First-principles data

compound & space group & case & functional & remark & result \\
\hline
YPb2SbO6 & C2/m & +1.5% shear strain between [001] and [010] & PBEsol & - & energy relative to the unstrained cell 0.643 meV/atom; shear stress 0.968 GPa \\
trigonal SrMg$_{2}$AsP & P-3m1 & 2 + 2 superlattice & PBEsol & - & calculated band gap 1.20 eV \\
tetragonal Ti$_{3}$Ir$_{2}$Pd & P4/mmm & - & SevenNet-0 (machine-learned potential) & - & volume 15.5 Å³ per atom \\
monoclinic Ba$_{2}$Sb$_{2}$O$_{5}$ & P2$_{1}$/c & - & DD-PBE0 & - & calculated band gap 3.25 eV \\
double perovskite barium manganese tungstate & Fm-3m & - & HSE06 & not the ground state & net moment 0.50 μB per atom \\
monoclinic BaHfAs$_{2}$O$_{8}$ & C2/m & - & r2SCAN & - & lattice constant a 8.607 Å; lattice constant b 5.567 Å; lattice constant c 7.973 Å; density 5.171 g/cm³; mean distance to the nearest neighbour 1.800 Å; β of the conventional cell 93.60 ° \\
rhombohedral CaLa$_{2}$SnO$_{6}$ & R3 & - & HSE06+BSE & - & refractive index at 589 nm with excitons 2.086 \\
tetragonal MnAu & P4/mmm & - & HSE06 & - & volume 17.2 Å³ per atom \\
GeSb2S2Te2 & R3m & - & revTPSS & doubtful: it includes the strain energy of another functional's geometry & energy of formation -0.16 eV per atom \\
tetragonal Rh$_{2}$Fe$_{3}$ & I4/mmm & - & PET-OMat-S (machine-learned potential) & - & energy of formation -0.03 eV per atom \\
tetragonal CaRh$_{2}$GaGe & I4mm & - & HSE06 & - & density of states within about 0.2 eV of the Fermi level 0.319 states/eV per atom \\
monoclinic Zr$_{6}$C$_{5}$ & C2/m & - & N12 & - & density of states within about 0.4 eV of the Fermi level 0.274 states/eV per atom \\
orthorhombic AlRuGa & Cmcm & - & HSE06 & - & lowest optical phonon at the zone centre (negative if imaginary) 140.5 cm⁻¹ \\
tetragonal BaLaS$_{2}$F & P4/nmm & -0.5% biaxial strain in the (100) plane & HSE06 & - & volume 25.9 Å³ per atom \\
hexagonal NaPt$_{3}$B & P6/mmm & - & LDA & - & density of states within about 0.2 eV of the Fermi level 0.292 states/eV per atom \\
B5PAsSb3 & R3m & -1.5% biaxial strain in the (10-10) plane & CHGNet 0.3.0 (machine-learned potential) & - & volume 15.9 Å³ per atom \\